Compound	Space group	Case	Theory	Remark	Result
Zr$_{4}$CdGa	I422	+1% [110] uniaxial strain	OFR2	-	DOS near E$_{F}$ (about ±0.2 eV) 1.086 states/eV per atom
MgRhNi2C	P4/mmm	-	r2SCAN	-	DOS near E$_{F}$ (about ±0.2 eV) 0.644 states/eV per atom; orientationally averaged unscreened plasma frequency 3.597 eV; intraband plasma frequency ω$_{p}$ (E ∥ ab) 3.365 eV; free-carrier plasma energy in the c direction 4.021 eV; directionally averaged resistivity–mean free path product 12.08 10⁻¹⁶ Ω m²; ρλ perpendicular to the c-axis 14.32 10⁻¹⁶ Ω m²
Zr2ZnGe	P4/mmm	-	HSE06	-	DOS near E$_{F}$ (about ±0.2 eV) 0.705 states/eV per atom; avg. Fermi velocity v$_{F}$ 4.192 10⁵ m/s
Sr$_{2}$Au$_{2}$ZnSi$_{5}$	Amm2	+1% axial strain along [100] at fixed cross-section	r2SCAN+SOC	-	DOS near E$_{F}$ (about ±0.2 eV) 0.345 states/eV per atom; E(ε) − E(0) 0.634 meV/atom; uniaxial stress σ (positive in tension) 1.096 GPa
VIrCo	P6$_{3}$/mmc	-1.5% biaxial strain parallel to (0001)	HSE06	-	DOS near E$_{F}$ (about ±0.2 eV) 0.440 states/eV per atom; E(ε) − E(0) 11.55 meV/atom; direction-averaged in-plane stress σ$_{ip}$ (positive for tension) -10.52 GPa
HfPdAgGa	F$\bar{4}$3m	-	HISS	-	DOS near E$_{F}$ (about ±0.2 eV) 0.258 states/eV per atom; avg. Fermi velocity v$_{F}$ 7.084 10⁵ m/s
TiWCrC3	P3m1	-	N12	-	DOS near E$_{F}$ (about ±0.2 eV) 0.624 states/eV per atom; DOS spin polarization near E$_{F}$ 30.88 %; largest single-site spin moment (m$_{max}$) 1.422 μ_B
WMn$_{2}$Pt	P4/mmm	+0.8% [110] uniaxial strain	WC	-	DOS near E$_{F}$ (about ±0.2 eV) 0.798 states/eV per atom; avg. Fermi velocity v$_{F}$ 3.738 10⁵ m/s; DOS spin polarization near E$_{F}$ -37.28 %; largest single-site spin moment (m$_{max}$) 1.281 μ_B
Y$_{4}$PAsBi$_{2}$	P2/m	cell parameters taken from Sc$_{4}$PAsBi$_{2}$	HSE06	-	DOS near E$_{F}$ (about ±0.2 eV) 0.129 states/eV per atom
MgAgCu	P4/nmm	-	HSE06	-	DOS near E$_{F}$ (about ±0.2 eV) 0.262 states/eV per atom
La$_{2}$InGe	Fm$\bar{3}$m	-	rMS-RPBEl	-	DOS near E$_{F}$ (about ±0.2 eV) 0.796 states/eV per atom; avg. Fermi velocity v$_{F}$ 4.287 10⁵ m/s
Y2ZnSi	Amm2	on the lattice of Y2ZnAl	PBEsol	-	DOS near E$_{F}$ (about ±0.2 eV) 1.203 states/eV per atom; avg. Fermi velocity v$_{F}$ 2.464 10⁵ m/s; orientationally averaged unscreened plasma frequency 3.418 eV; directionally averaged resistivity–mean free path product 13.84 10⁻¹⁶ Ω m²
Mn$_{3}$Co	Pm$\bar{3}$m	-	HSE06	doubtful: a missing or small moment may come from starting with too little spin, or none	DOS near E$_{F}$ (about ±0.2 eV) 0.627 states/eV per atom
Cu3Sn4	C2/m	-	HSE06	-	DOS near E$_{F}$ (about ±0.2 eV) 0.312 states/eV per atom
VTa$_{2}$	P$\bar{3}$m1	-	TASK	-	DOS near E$_{F}$ (about ±0.2 eV) 1.389 states/eV per atom; avg. Fermi velocity v$_{F}$ 3.484 10⁵ m/s
Ag$_{4}$SnBi	F$\bar{4}$3m	-	rev-vdW-DF2	-	DOS near E$_{F}$ (about ±0.2 eV) 0.380 states/eV per atom